ordered CrI0.5ClBr1.5, free-standing 2D crystal; DFT-LDA (remark: doubtful: the cell and its end members may not have kept one structure); energy of mixing from Cr2Cl3Br3 and Cr2I3Br3 as such sheets: -3.860 meV/atom